Simulation summary

At the G0W0@ωB97X-D3(BJ)//ωB97X-D3(BJ) level, gaseous GeH3F (name: fluorogermane) shows a binding energy of occupied level 1 (counted from the highest, with levels of like energy grouped) of 12.8 eV, a binding energy of occupied level 2 (counted from the highest, with levels of like energy grouped) of 15.1 eV and a binding energy of occupied level 3 (counted from the highest, with levels of like energy grouped) of 19.6 eV.
At the hybrid DFT (HSE06) level, an oxygen vacancy in a stack of (010)-oriented monoclinic HfO<sub>2</sub> between two Mo(110) electrodes (interface 2, m-HfO<sub>2</sub> side, 4.1 Å from the electrode's surface plane, site bonded to 4 Hf, 9.4×10¹³ /cm²) (remark: one site in one model; only metastable here) shows a number of Bader electrons that the electrode gains from the defect of 0.00 and a shortest distance across the vacancy, Hf-Hf of 3.30 Å.
According to RPBE on r²SCAN geometries, Cr on Mo's site in MoC [P-6m2] (remark: not checked against measurements) has a solution energy (against bulk Cr and bulk Mo) of 0.66 eV.
At the hybrid DFT (HSE06) level, As on O's site in tetragonal PbTiO3 [P4mm] (on the 1b site with 1 Ti neighbours at a mean 1.76 Å) shows a distance from the As atom to its nearest neighbour, O (charge +7) of 1.78 Å and a displacement of the As atom from the lattice site (charge +7) of 2.42 Å.
At the rev-vdW-DF2 level, the band of the O-H stretch of OH bonded to Hf (one mode per cell) at the reacting site before the step O-H* + Si2Cl6 → O-Si(SiCl3)Cl2* + HCl (SiCl3 = trichlorosilyl) on OH-covered monoclinic HfO<sub>2</sub>(-111) (2.3 terminal OH nm⁻², 2.3 bridging OH nm⁻²) (in-plane cell area of 1.3 nm²) (remark: such values missed their lab check in r2SCAN+rVV10) shows a harmonic wavenumber of 3684 cm-1.
According to r²SCAN ΔSCF on HSE06 geometries, an O atom (bonded to 1 H at 0.97 Å, 1 Si at 1.71 Å and 1 Ga at 2.00 Å; 1.7 Å from the defect's centre; 0.9 Å into the amorphous SiO2 from the interface) at a Ga dangling bond (backed by three N) with added H (charge +2; 0.3 Å into the amorphous SiO2 from the interface) in a stack of SiO<sub>2</sub>/GaN(1-100) interface (remark: atoms' shifts narrowly missed their lab check; one small model of the interface; the passivant doesn't stay bonded at the defect; a bond of the stack has broken; the defect has rebonded away from its first site) has a core-level O 1s binding-energy shift (relative to the same atom without the defect) of 4.37 eV.
According to RPBE//rev-vdW-DF2, the reaction AlH3(N(CH3)3)* → AlH3* + N(CH3)3* on Al-terminated Al3Ti(110) precovered with 10.0 Cl per nm² (in-plane cell area 1.4 nm²) (remark: the surface itself rearranges; an adsorbed state may be short-lived; it may split as it lands; the layer has a lower arrangement that the search missed; the barrier may be too high, as the path starts above the reactants' lowest state; the saddle has no imaginary mode on a rigid slab; the layer rearranges into a higher form than its reference, and a lower one may exist; may include a further rebuilding of the surface; the reactant is unbound in this method, so this means little) has an activation barrier from the adsorbed reactant of 1.79 eV.
According to r²SCAN+rVV10 with PBEsol's Born charges and ε∞, In-substituted SrZrO<sub>3</sub> perovskite (2 In replacing Zr, 1 O vacancy, 8-f.u. cell) (most stable configuration found, fully relaxed, Pm symmetry, pseudocubic a ≤ b ≤ c, clamped single-domain values at 0 K) (remark: this method missed its lab check) has a mean static permittivity of 27.4, a static permittivity along a of 30.7, a static permittivity along b of 25.8 and a static permittivity along c of 25.7.
At the r²SCAN with HSE06 band edges level, Fe at an interstitial site (Fe<sub>i</sub>) in cubic InAl<sub>3</sub>P<sub>4</sub> [P-43m] (chemically ordered alloy) (remark: a lower state may be missing; less sure for a partly filled d or f shell; a charge may not be stable; an unsure finite-size correction; the host's gap may be too narrow) shows a transition level above valence band (+3/+2) of 0.09 eV and a transition level below conduction band (+3/+2) of 2.31 eV.
According to hybrid DFT (HSE06), the Bi-Se pair (BiSi–SeSi) in Si (charge 0, spin 1/2, about C3v symmetry, nucleus: Si with 4 Si at 2.36 Å, 4.45 Å from the atom with the most spin, mean of 3 alike) (remark: probably depends on the cell's size; the isotropic part lacks core polarization) has an isotropic ²⁹Si hyperfine coupling a of -13.4 MHz and an axial ²⁹Si hyperfine coupling b (A∥ = a + 2b) of 0.10 MHz.
At the HSE06 on r²SCAN geometries level, an O atom (bonded to 1 Ga and 2 Zn at 1.83 to 1.94 Å) in a-GaZnO (Ga:Zn = 2:1) (melt-quench model no. 8, without defects) (remark: such values missed their lab check; a learned potential made the glass) shows a quadrupole coupling C_Q of ¹⁷O of 4.20 MHz.
At the HSE06 on r²SCAN+rVV10 geometries level, rock-salt Zn<sub>0.67</sub>Mg<sub>0.33</sub>O doped with 4.17 at.% Sr (cation basis) (σ = 0, single SQS configuration, Zn<sub>30</sub>Mg<sub>16</sub>Sr<sub>2</sub>O<sub>48</sub>) (remark: the same calculation in r2SCAN+rVV10 missed its lab check) shows an energy relative to the wurtzite phase of 131.6 meV per formula unit.